{"formula": "TlMn(BO3)2", "sg": "No. 2", "xc": "r2SCAN+U", "effective mass of electrons at an angle of 17° to the normal of the ab plane [m_0]": 1.9, "electron m* at 18° relative to the a axis [m_0]": 5.2, "effective mass of electrons (14° from the normal to the a–c plane) [m_0]": 26}
{"formula": "CaLa5Sb6", "sg": "C2/m", "xc": "r2SCAN+rVV10", "⟨V_Bader⟩(Ca) [Å3]": 15.6, "⟨V_Bader⟩(La) [Å3]": 24.4, "⟨V_Bader⟩(Sb) [Å3]": 46.1}
{"formula": "La3Ir2Pd2Si4", "sg": "No. 71", "xc": "r2SCAN", "wavelength of the dip in R(λ) [nm]": 530, "dip reflectivity R_dip [%]": 38}
{"formula": "Ca8InN4", "sg": "No. 87", "xc": "r2SCAN", "zz component of the In electric-field-gradient tensor in its principal axis system [×10²¹ V/m²]": 16.0, "electric field gradient asymmetry η at the indium nucleus": 0.00, "In quadrupolar coupling constant CQ (absolute value) [MHz]": 298, "highest nuclear quadrupole resonance frequency of indium [MHz]": 49.6, "zz component of the N electric-field-gradient tensor in its principal axis system [×10²¹ V/m²]": -0.97, "electric field gradient asymmetry η at the nitrogen nucleus": 0.97}
{"formula": "Ba2SnO2Se2", "sg": "No. 139", "xc": "r2SCAN", "bulk modulus B [GPa]": 55}
{"formula": "chalcopyrite BeSnN2", "xc": "r2SCAN with spin–orbit coupling", "valence-band spin splitting Δv [meV]": 0.00, "SOC-induced conduction-band spin splitting [meV]": 0.00}
{"formula": "LaMgInGe2", "sg": "No. 156", "xc": "r2SCAN", "Pugh's ratio B/G": 1.41, "P-wave velocity VP [km s⁻¹]": 4.65, "vt [km s⁻¹]": 2.81, "Debye velocity [km s⁻¹]": 3.11, "Debye temperature (ΘD) [K]": 315, "minimum phonon thermal conductivity [W/m-K]": 0.66}
{"formula": "ZrNiPt", "sg": "Cmcm", "xc": "r2SCAN", "avg. Bader charge (Zr) [e]": 1.73, "avg. Bader charge (Ni) [e]": -0.58, "avg. Bader charge (Pt) [e]": -1.15}